Calculated properties

Q: What does DFT (LDA) give for Al2 As1 Ga1 In1 Sb3 (space group #8)?
A: The volume is 28.3 Å³/atom.